Calculated properties

With SevenNet-0 (machine-learned potential), we obtain for ordered CsAgSe₀.₅Te₀.₅ in P4mm a lowest Γ-point phonon frequency excluding acoustic modes (imaginary reported as negative) of 24.90 cm-1.
Calculations on As₂Cs₅Cu in R3̄m with LDA yield a harmonic average of the effective mass of holes over crystal directions of 0.797 mₑ and a frequency of the highest optical mode at Γ in the computed cell of 276.3 cm-1.
With r²SCAN, we obtain for BiSbSc₂ in P6₃/mmc (P = 1 GPa) a DOS within ~0.2 eV of EF of 0.186 states/eV per atom.
Calculations on ordered ZnGePSb₀.₅As₀.₅ in P1 ((001) biaxial strain, ε = +1.6%) with LDA yield a strain energy of 3.897 meV atom⁻¹ and an avg. in-plane stress (+ = tension) of 1.742 GPa.